Computed values

Crystal & Symmetry & Case & Method & Remark & Result \\
\hline
V$_{8}$Cr$_{2}$Mn & C2/m & - & r2SCAN with spin–orbit coupling & - & MAE/V 0.0026 MJ/m³; magnetocrystalline anisotropy energy 0.0003 meV per magnetic atom \\
Sc$_{4}$IrAu$_{2}$ & R$\bar{3}$m & - & r2SCAN & - & principal component of the electric field gradient at the iridium site 2.53 ×10²¹ V/m²; asymmetry parameter η of the Ir EFG tensor 0.00; Ir quadrupolar coupling magnitude 49.9 MHz; highest Ir NQR frequency 24.9 MHz; principal component of the electric field gradient at the gold site -1.39 ×10²¹ V/m²; asymmetry parameter η of the Au EFG tensor 0.00 \\
HgCd5O6 & C2/m & - & r2SCAN & - & principal component of the electric field gradient at the mercury site 4.02 ×10²¹ V/m²; asymmetry parameter η of the Hg EFG tensor 0.31; Hg quadrupolar coupling magnitude 37.6 MHz; highest Hg NQR frequency 19.1 MHz \\
MnNi4Rh & C2/m & - & r2SCAN with spin–orbit coupling & - & MAE/V 0.087 MJ/m³; magnetocrystalline anisotropy energy 0.0076 meV per magnetic atom; anisotropy field 0.18 T; magnetic hardness parameter √(K/(μ₀M_s²)) 0.27; upper limit of the energy product 148 kJ/m³ \\
Ba$_{2}$Mg$_{2}$Sb$_{3}$ & C2/m & - & HSE06 with spin–orbit coupling & - & 300 K conductivity-to-relaxation-time ratio (undoped) 7e-06 ×10¹⁸ per Ω m s \\
Rh$_{7}$Sn & Fm$\bar{3}$m & - & r2SCAN & - & energy of the lowest plasmon mode 20.13 eV \\
Cu$_{2}$HgSiSe$_{4}$ & I$\bar{4}$2m & p-type transport & HSE06 with spin–orbit coupling & - & absolute Seebeck coefficient S(T = 900 K) at doping level N = 1e+18 cm⁻³ 606 μV/K; absolute Seebeck coefficient S(T = 900 K) at doping level N = 1e+19 cm⁻³ 507 μV/K; absolute Seebeck coefficient S(T = 900 K) at doping level N = 1e+20 cm⁻³ 317 μV/K; absolute Seebeck coefficient S(T = 900 K) at doping level N = 1e+21 cm⁻³ 158 μV/K \\
Ba3Mg2Ga4 & C2/m & - & r2SCAN & - & net spin moment 0.00 μ_B/atom \\
Ag$_{3}$PO$_{4}$ & P$\bar{4}$3n & - & GW (G0W0@r2SCAN) & - & calculated direct band gap 2.56 eV; calculated band gap including spin-orbit coupling 2.40 eV; calculated SOC-corrected minimum direct gap 2.53 eV \\
CaVOS2 & C2/m & - & r2SCAN & - & Ca 3d PDOS at E$_{F}$ (states/eV/Ca atom) 0.008; V 3d PDOS at E$_{F}$ (states/eV/V atom) 0.30; O 2p PDOS at E$_{F}$ (states/eV/O atom) 0.015; S 3p PDOS at E$_{F}$ (states/eV/S atom) 0.16 \\
Y$_{2}$CuAl$_{7}$ & P4mm & - & r2SCAN & - & electron population outside the atomic regions per formula unit 0.69 \\
trigonal SrMg$_{2}$Sb$_{2}$(0001) covered by orthorhombic ZnSb(010) & - & - & r2SCAN+rVV10 with HSE06 band edges & - & band offset VBM(ZnSb) − VBM(SrMg$_{2}$Sb$_{2}$) 0.38 eV; band offset CBM(ZnSb) − CBM(SrMg$_{2}$Sb$_{2}$) -0.34 eV \\
Sr$_{3}$Cr$_{2}$NbO$_{9}$ & P$\bar{3}$m1 & - & r2SCAN & - & asymptotic Curie temperature -222 K \\
PdAu$_{2}$Bi & P4/mmm & - & r2SCAN & - & Au quadrupolar coupling magnitude 195 MHz; highest Au NQR frequency 97.4 MHz \\
CoRhIrPt & P4mm & Mössbauer hyperfine parameters of 193Ir & r2SCAN & - & Ir quadrupole splitting 0.49 mm/s; principal component of the electric field gradient at the iridium site 3.16 ×10²¹ V/m²; asymmetry parameter η of the Ir EFG tensor 0.00 \\
Ca$_{4}$Ta$_{2}$O$_{9}$ & P2$_{1}$/c & calcium self-interstitial, growth conditions most conducive to defect formation & r2SCAN with HSE06 band edges & further charges may be stable & ΔE$_{f}$(q = +1) with the Fermi energy at the VBM 0.51 eV \\
fergusonite LaNbO$_{4}$ & C2/c & antisite niobium on the lanthanum sublattice & r2SCAN with HSE06 band edges & - & zero-phonon line energy E$_{ZPL}$ for capture of a hole by the defect with charge +1 3.40 eV; structural relaxation energy after a defect of charge +1 captures a hole 0.99 eV; mean phonon energy ħω for hole capture at q = +1 56 meV; crossing-point barrier for nonradiative multiphonon hole capture by the center in charge state +1 1.45 eV; luminescence peak if a centre of charge +1 captures a hole radiatively 2.40 eV; FWHM at 300 K of the luminescence from hole capture by a centre of charge +1 0.62 eV \\
C$_{12}$H$_{7}$CeN$_{2}$O$_{7}$ & Cc & - & r2SCAN+rVV10 & - & O 2p orbital occupancy per atom 4.6; centroid of the occupied O 2p PDOS (E$_{VBM}$ = 0) -5.96 eV; N 2p orbital occupancy per atom 3.3; centroid of the occupied N 2p PDOS (E$_{VBM}$ = 0) -6.08 eV; H 1s orbital occupancy per atom 0.5; centroid of the occupied H 1s PDOS (E$_{VBM}$ = 0) -8.35 eV \\
Ag$_{3}$MnCr$_{2}$Se$_{6}$ & C2/m & - & r2SCAN with spin–orbit coupling & - & m$_{L}$(Mn) with the spin axis along [0.42 0 1] 0.019 μB; m$_{L}$(Cr) with the spin axis along [0.42 0 1] -0.002 μB; m$_{L}$(Mn) with the spin axis along [1 0 −0.08] 0.015 μB; m$_{L}$(Cr) with the spin axis along [1 0 −0.08] -0.007 μB \\
kyanite (Al$_{2}$SiO$_{5}$) & - & substitutional magnesium on the aluminum site, Wyckoff site 2i, x = 0.45, y = 0.7, z = 0.7 & DD-RSH-CAM & further charges may be stable & (0/1+) defect level above the top of the valence band 1.69 eV; (0/1+) defect level below the bottom of the conduction band 8.30 eV \\
Cs$_{2}$Pb$_{3}$ & C2/c & - & r2SCAN shifted to the HSE06 gap with spin–orbit coupling & - & zero-frequency electronic refractive index 6.20 \\
tetragonal Ga$_{2}$AsP(100) [zincblende (110)] covered by cubic Cu$_{3}$NbSe$_{4}$(110) & - & - & r2SCAN+rVV10 & - & work of separation per unit area 0.75 J m⁻²; interfacial dipole shift 1.46 eV \\
AuGe$_{2}$Te$_{2}$ & C2/c & Mössbauer hyperfine parameters of 197Au & r2SCAN+rVV10 & - & Au quadrupole splitting -0.99 mm/s; principal component of the electric field gradient at the gold site -8.47 ×10²¹ V/m²; asymmetry parameter η of the Au EFG tensor 0.79 \\
La$_{2}$NiPt$_{4}$Ga$_{3}$ & P$\bar{4}$m2 & - & r2SCAN & - & elastic constant C$_{66}$ 43.6 GPa \\